DFT results

At the r2SCAN ΔSCF on r2SCAN+rVV10 geometries level, a C atom (in C6H15O3Si; bonded to 2 H, O and C; one of 3 alike) of reacted Si(OEt)4 (split into C6H15FO3Si (with F from the slab, with no bond to the surface) and C2H5O (on Si)) on F-terminated Si(100)-(2×1) (one F per dimer atom) (coverage = 0.85/nm2) (remark: its lab check passed, but had no case like this; other products may be lower) shows a BE(C 1s) relative to E<sub>vac</sub> of the surface prior to adsorption (single-line experimental calibration) of 292.07 eV.
According to PBEsol ΔSCF on r2SCAN+rVV10 geometries, a C atom (in CH2In; bonded to 2 H and In) of the adsorbed product of the step O-InMe2* → O-In(CH2)* + CH4 (earlier: InMe3 binds at O-H and loses Me as CH4) on (101) surface of α-cristobalite SiO<sub>2</sub> with a single-silanol density of 4.9 nm⁻² (coverage = 0.61/nm2) (remark: its lab check passed, but had no case like this; the product may have lower forms) has a BE(C 1s) relative to E<sub>vac</sub> of the surface prior to adsorption (single-line experimental calibration) of 288.62 eV.
According to PBEsol ΔSCF on r2SCAN+rVV10 geometries, a C atom (bonded to H and 2 C; one of 3 alike) of intact adsorbed pyridine on hydroxyl-terminated monoclinic HfO<sub>2</sub> (-111) (terminal OH: 2.3 nm⁻², bridging OH: 2.3 nm⁻², H<sub>2</sub>O: 2.3 nm⁻²) (coverage = 0.76/nm2) (remark: its lab check passed, but had no case like this) has a BE(C 1s) relative to E<sub>vac</sub> of the surface prior to adsorption (single-line experimental calibration) of 290.67 eV.
At the HSE06 ΔSCF on r2SCAN+rVV10 geometries level, a C atom (bonded to H and 2 C; one of 7 alike) of intact adsorbed MgCp2 on hydroxylated α-Al<sub>2</sub>O<sub>3</sub> (0001) facet with bridge-bonded OH at a surface concentration of 15.3/nm² (coverage = 0.73/nm2) (remark: its lab check passed, but had no case like this; partly dissociated, with a bond stretched by over 18%) shows a BE(C 1s) relative to E<sub>vac</sub> of the surface prior to adsorption (single-line experimental calibration) of 286.91 eV.
At the r2SCAN ΔSCF on r2SCAN+rVV10 geometries level, a C atom (in C5O5W; bonded to O and W, and to Cu of the surface; one of 4 alike) of reacted W(CO)6 (split into C5O5W (on Cu) and CO (on Cu)) on pristine Cu(100) (coverage = 0.99/nm2) (remark: its lab check passed, but had no case like this; other products may be lower) shows a C 1s binding energy (referenced to the Fermi level, calibrated to one measured line) of 285.98 eV.
According to r2SCAN ΔSCF on r2SCAN+rVV10 geometries, a C atom (bonded to H and 2 C, and to 3 Ru of the surface) of intact adsorbed HfCp2Me2 on pristine Ru(0001) (coverage = 0.99/nm2) (remark: its lab check passed, but had no case like this; partly dissociated, with a bond stretched by over 18%) has a C 1s binding energy (referenced to the Fermi level, calibrated to one measured line) of 284.88 eV.
At the PBEsol ΔSCF on r2SCAN+rVV10 geometries level, a C atom (in C8H25N4Zr; bonded to 3 H and N; one of 8 alike) of reacted Zr(NMe2)4 (turned into C8H25N4Zr (with H from the slab, on O)) on β-Si<sub>3</sub>N<sub>4</sub>(0001) (6.0 OH/nm², 6.0 NH/nm²) (coverage = 0.67/nm2) (remark: its lab check passed, but had no case like this; the surface is metastable, as it has a lower form; other products may be lower) shows a BE(C 1s) relative to E<sub>vac</sub> of the surface prior to adsorption (single-line experimental calibration) of 290.98 eV.